Calculated properties

LDA gives Hf2Si2SO7 (Cm) a directional harmonic mean hole mass ⟨1/m_h*⟩⁻¹ of 1.510 m0.

PBE predicts that Ta2AgLiO6 (R32, no. 155) ((0001) in-plane biaxial strain of +3%) (remark: doubtful) has a directional harmonic mean hole mass ⟨1/m_h*⟩⁻¹ of 2.336 m0.

rev-vdW-DF2 predicts that WMoO6 (Pm) (+2.4% biaxial strain in the (001) plane) (remark: doubtful) has a directional harmonic mean hole mass ⟨1/m_h*⟩⁻¹ of 1.930 m0.

PBE gives α-quartz SiO2 (P3221) (-1% biaxial strain in the (0001) plane) (remark: doubtful) a directional harmonic mean hole mass ⟨1/m_h*⟩⁻¹ of 3.323 m0.

LDA predicts that Pb6SSe2Te3 (C2/m, no. 12) ((001)-plane biaxial strain: +3.6%, cell clamped out of plane) (remark: doubtful) has a directional harmonic mean hole mass ⟨1/m_h*⟩⁻¹ of 0.123 m0.

PBEsol gives GaBN2 (P-6m2, no. 187) (remark: doubtful) a directional harmonic mean hole mass ⟨1/m_h*⟩⁻¹ of 0.516 m0.

PBEsol gives MgZnSi2N4 (P21) (remark: doubtful) a directional harmonic mean hole mass ⟨1/m_h*⟩⁻¹ of 1.290 m0.

LDA gives Ti2SrBaO6 (P4/mmm, no. 123) ((001) in-plane biaxial strain of -1.5%) (remark: doubtful) a directional harmonic mean hole mass ⟨1/m_h*⟩⁻¹ of 1.107 m0.

GLLB-SC predicts that Al2PSb (R3m, no. 160) (ε_[0001] = -1%, uniaxial) has a directional harmonic mean hole mass ⟨1/m_h*⟩⁻¹ of 0.258 m0.

PBEsol gives LiBiTiSnO6 (R3) (+2.25% uniaxial strain along [11-20], other dimensions held) (remark: doubtful) a directional harmonic mean hole mass ⟨1/m_h*⟩⁻¹ of 2.322 m0.

TASK predicts that Cd2MgS2Se (Imm2) has a directional harmonic mean hole mass ⟨1/m_h*⟩⁻¹ of 0.545 m0.

r2SCAN gives SnGeSi2O8 (Immm, no. 71) (ε_[100] = +1%, uniaxial) a directional harmonic mean hole mass ⟨1/m_h*⟩⁻¹ of 1.333 m0, a strain energy per atom of 1.238 meV atom⁻¹ and a uniaxial stress σ (positive in tension) of 4.537 GPa.

PBEsol predicts that Ge3Si3N8 (P-6, no. 174) ((0001) in-plane biaxial strain of +0.8%) (remark: doubtful) has a directional harmonic mean hole mass ⟨1/m_h*⟩⁻¹ of 2.995 m0.

PBEsol gives BaCaMg4P4 (P2/m) (+3% biaxial strain in the (100) plane) a directional harmonic mean hole mass ⟨1/m_h*⟩⁻¹ of 0.320 m0, a strain energy per atom of 15.05 meV atom⁻¹ and an average in-plane stress (σ_xx + σ_yy)/2 (tensile > 0) of 3.369 GPa.

GLLB-SC gives GeSi9 (I-4) a directional harmonic mean hole mass ⟨1/m_h*⟩⁻¹ of 0.228 m0.

PBE predicts that TiZrPb2O6 (P4/mmm, no. 123) (under 4.5 GPa) has a directional harmonic mean hole mass ⟨1/m_h*⟩⁻¹ of 0.404 m0.

WC predicts that Zr2SrBaO6 (Amm2, no. 38) has a directional harmonic mean hole mass ⟨1/m_h*⟩⁻¹ of 1.278 m0.

r2SCAN gives GaAl2B2As5 (Imm2) (-3% uniaxial strain along [100], other dimensions held) a directional harmonic mean hole mass ⟨1/m_h*⟩⁻¹ of 0.255 m0, a strain energy per atom of 10.21 meV atom⁻¹ and a uniaxial stress σ (positive in tension) of -5.957 GPa.

r2SCAN gives Hf2LaNaO6 (Fm-3m, no. 225) (remark: doubtful) a directional harmonic mean hole mass ⟨1/m_h*⟩⁻¹ of 1.510 m0.

PBEsol gives B4Sb3P (P-43m) a directional harmonic mean hole mass ⟨1/m_h*⟩⁻¹ of 0.354 m0.

PBE predicts that Zn4SSe2Te (Pmm2) (-1% uniaxial strain along [100]) has a directional harmonic mean hole mass ⟨1/m_h*⟩⁻¹ of 0.256 m0.

PBE+D3 gives GaInS2 (R3m, no. 160) a directional harmonic mean hole mass ⟨1/m_h*⟩⁻¹ of 0.302 m0, a Hill-averaged shear modulus G_H of 19.97 GPa, a VRH Young's modulus of 49.53 GPa, a stiffness matrix element C11 of 88.64 GPa and a stiffness matrix element C12 of 26.17 GPa.

PBE+D3(BJ) gives BiCuCl4 (C2/m, no. 12) (remark: doubtful) a directional harmonic mean hole mass ⟨1/m_h*⟩⁻¹ of 2.343 m0.

rVV10 predicts that Sn2SSe (Amm2, no. 38) has a directional harmonic mean hole mass ⟨1/m_h*⟩⁻¹ of 0.117 m0.